First-principles data

BaLaFe2O6 (space group Fm-3m, no. 225), nonmagnetic calculation by DFT (PBEsol) => V/N 11.1 Å^3/atom
TaNbN2 (space group C2), -0.5% biaxial strain in the (010) plane by PET-MAD-S 1.6 (machine-learned potential) => V/N 11.4 Å^3/atom